At the r2SCAN meta-GGA level, the bound Br–vacancy pair, with the vacancy on the Ru site, in cubic RuSi (ruthenium silicide) [Pm-3m] (Br coordinated by 8 Si and 4 Ru) shows a partial charge on bromine from Bader analysis of -0.72 e and a volume of the Br atom's Bader basin of 16.4 Å3.
According to r2SCAN meta-GGA, an extra Br atom in amorphous Ta2N (in one cell, at the highest saddle of the easiest endless path, with nearby atoms Ta 2.42, Ta 2.43, Ta 2.56, N 2.66, Ta 2.67, N 2.72, N 2.73, Ta 2.76, Ta 2.95 Å away) (remark: a learned potential made the glass) has a Br net atomic charge (Bader partitioning) of -0.76 e, an estimated partial volume per Br atom of 22.5 Å3 and a maximum host-atom displacement (Ta atom) of 0.85 Å.
At the r2SCAN meta-GGA level, one bromine atom introduced into the amorphous W2N structure (in one cell, at the highest saddle of the easiest endless path, with nearby atoms W 2.37, W 2.38, W 2.43, N 2.46, N 2.50, W 2.92, W 3.00 Å away) (remark: a learned potential made the glass) shows a Br net atomic charge (Bader partitioning) of -0.52 e, an estimated partial volume per Br atom of 24.0 Å3 and a maximum host-atom displacement (W atom) of 1.20 Å.
At the r²SCAN on r²SCAN+rVV10 geometries level, a Br atom (in Br3Si; bonded to Si) of reacted SiBr4 (split into Br3Si (on Ti) and Br (on Ti)) on clean TiN(100) (adsorbed at an areal density of 0.86/nm²) (remark: other products may be lower; a charge-transfer final state, so the main line may lie higher) shows a net Bader charge of the core-ionized bromine atom, core-hole charge included of -0.03 e and a core-hole-induced increase in the adsorbate's Bader electron count (overestimates CT) of 0.60.
According to r²SCAN on r²SCAN+rVV10 geometries, a Br atom (bonded to Ta of the surface; accepting an H bond from O) of reacted HBr (split into Br (on Ta) and H (on O)) on am-Ta2O5 with a surface OH concentration of 4.7 per nm² (adsorbed at an areal density of 0.79/nm²) (remark: one small patch, and a learned potential made the glass; the surface is metastable, as it has a lower form; other products may be lower) has a ground-state Bader charge of Br of -0.66 e, a net Bader charge of the core-ionized bromine atom, core-hole charge included of 0.07 e and a core-hole-induced increase in the adsorbate's Bader electron count (overestimates CT) of 0.27.
According to r²SCAN on r²SCAN+rVV10 geometries, a surface Br atom (bonded to Ga of the adsorbate; 2.7 Å above the adsorbate-free surface's top heavy atom) beside reacted GaMe3 (split into C2H6BrGa (with Br from the slab, with no bond to the surface) and CH3 (on Si)) on Si(100)-(2×1):Br with Br–Si–Si–Br dimers (adsorbed at an areal density of 0.85/nm²) (remark: other products may be lower) has a ground-state Bader charge of Br of -0.58 e and a net Bader charge of the core-ionized bromine atom, core-hole charge included of 0.13 e.
At the r2SCAN meta-GGA level, the bound Br–vacancy pair, with the vacancy on the Al site, in cubic Os-Al compound OsAl [Pm-3m] (Br coordinated by 8 Os and 6 Al) shows a partial charge on bromine from Bader analysis of -0.16 e and a volume of the Br atom's Bader basin of 13.7 Å3.
At the r²SCAN on r²SCAN+rVV10 geometries level, a Br atom (bonded to Ti, and to Ti of the surface; Br-Ti 2.87 Å, Br-surface Ti 2.71 Å; one of 2 alike) of intact adsorbed TiBr4 on bare C54-TiSi2(001) (coverage 0.64 per nm²) (remark: the thin slab distorts; the surface is metastable, as it has a lower form; partly dissociated, with a bond stretched by over 18%) shows a ground-state Bader charge of Br of -0.64 e, a net Bader charge of the core-ionized bromine atom, core-hole charge included of -0.03 e and a core-hole-induced increase in the adsorbate's Bader electron count (overestimates CT) of 0.53.
At the r²SCAN on r²SCAN+rVV10 geometries level, a Br atom (bonded to Ti, and to Rh of the surface) of intact adsorbed TiBr4 on pristine Rh(111) (adsorbed at an areal density of 1.01/nm²) (remark: partly dissociated, with a bond stretched by over 18%) shows a ground-state Bader charge of Br of -0.49 e, a net Bader charge of the core-ionized bromine atom, core-hole charge included of 0.01 e and a core-hole-induced increase in the adsorbate's Bader electron count (overestimates CT) of 0.68.